DFT results

## TiCuAl2 (Pmn21), (100) surface, 4.1 Å film
DFT (PBEsol) results
near-Fermi-level density of states (DOS, window half-width ≈ 0.2 eV): 0.885 states/eV per atom

## CuPSiZr (100) (No. 129), d_slab = 7.1 Å
DFT-LDA results
near-Fermi-level density of states (DOS, window half-width ≈ 0.2 eV): 0.475 states/eV per atom

## ordered GaSb₀.₅As₀.₅ (No. 99), 2D sheet, thickness of 2 layers
PBE+D3(BJ) results
remark: doubtful
near-Fermi-level density of states (DOS, window half-width ≈ 0.2 eV): 0.177 states/eV per atom

## 2H-NbS₂, 2D sheet, thickness of 5 layers
PBE+D3(BJ) results
near-Fermi-level density of states (DOS, window half-width ≈ 0.2 eV): 0.855 states/eV per atom

## RhRu₂ (001) (No. 15), d_slab = 8.5 Å
DFT-LDA results
near-Fermi-level density of states (DOS, window half-width ≈ 0.2 eV): 1.215 states/eV per atom

## MnTe (Fm-3m)
DFT (PBEsol) results
remark: not the ground state
near-Fermi-level density of states (DOS, window half-width ≈ 0.2 eV): 0.743 states/eV per atom
Fermi velocity averaged over the Fermi surface: 5.332 10⁵ m/s
spin polarization P close to the Fermi level: -37.48 %
largest on-site spin moment: 3.789 μ_B
expt.: MnTe (NiAs type, P63/mmc): ordered moment = 5 μB (for Mn)

## hcp Hf (P63/mmc)
DFT (PBEsol) results
near-Fermi-level density of states (DOS, window half-width ≈ 0.2 eV): 0.795 states/eV per atom
Fermi velocity averaged over the Fermi surface: 3.948 10⁵ m/s

## Ni₃Sn (100) (No. 59), d_slab = 10.5 Å
DFT-LDA results
remark: doubtful
near-Fermi-level density of states (DOS, window half-width ≈ 0.2 eV): 0.913 states/eV per atom